First-principles data

crystal, space group, case, functional, remark, result
Ni2Te, Cmcm, (010) in-plane biaxial strain of +1%, HSE06 hybrid DFT, -, electronic density of states near the Fermi level (within about 0.2 eV) 0.533 states/eV per atom
Ca2CoZnO2Se2, P3m1, -, DFT (PBEsol), not the ground state, electronic density of states near the Fermi level (within about 0.2 eV) 0.293 states/eV per atom; electron spin polarization in an energy window around EF -64.32 %; arithmetic mean of the Voigt and Reuss shear moduli 30.78 GPa; Hill-averaged Young's modulus 80.34 GPa; stiffness matrix element C11 120.8 GPa; stiffness matrix element C12 55.90 GPa
Sc2SiSe, P4/mmm, -, DFT (PBEsol), -, electronic density of states near the Fermi level (within about 0.2 eV) 0.249 states/eV per atom; mean carrier speed at the Fermi energy 4.904 10⁵ m/s; orientationally averaged unscreened plasma frequency 3.245 eV; intraband plasma frequency ωp (E ∥ ab) 3.148 eV; intraband plasma frequency ωp (E ∥ c) 3.433 eV; direction-averaged ρλ 27.02 10⁻¹⁶ Ω m²
Ga3AlP2Sb2, P3m1, -, r²SCAN+SOC, -, electronic density of states near the Fermi level (within about 0.2 eV) 0.023 states/eV per atom
Zr3Co2In3, P-62m, -, HSE06 hybrid DFT, -, electronic density of states near the Fermi level (within about 0.2 eV) 0.307 states/eV per atom
Cr3N, P6_322, -, r2SCAN meta-GGA, -, electronic density of states near the Fermi level (within about 0.2 eV) 0.890 states/eV per atom
HfAu, P4/nmm, -, PBEsol+SOC, -, electronic density of states near the Fermi level (within about 0.2 eV) 0.507 states/eV per atom
3R-NbSe2, R3m, -, HSEsol, -, electronic density of states near the Fermi level (within about 0.2 eV) 0.725 states/eV per atom; mean carrier speed at the Fermi energy 2.995 10⁵ m/s
Au2AgGa, P4/mmm, -, r2SCAN meta-GGA, -, electronic density of states near the Fermi level (within about 0.2 eV) 0.331 states/eV per atom; mean carrier speed at the Fermi energy 10.47 10⁵ m/s; orientationally averaged unscreened plasma frequency 8.318 eV; intraband plasma frequency ωp (E ∥ ab) 8.610 eV; intraband plasma frequency ωp (E ∥ c) 7.701 eV; direction-averaged ρλ 8.601 10⁻¹⁶ Ω m²
BaAlZn2Ga2, P-3m1, -, HSE06 hybrid DFT, doubtful, electronic density of states near the Fermi level (within about 0.2 eV) 0.417 states/eV per atom
Ba2Ir, P6_3mc, -, r²SCAN+SOC, -, electronic density of states near the Fermi level (within about 0.2 eV) 0.675 states/eV per atom
PdAg5, Cmmm, -, r²SCAN+D3(BJ)-ATM, -, electronic density of states near the Fermi level (within about 0.2 eV) 0.240 states/eV per atom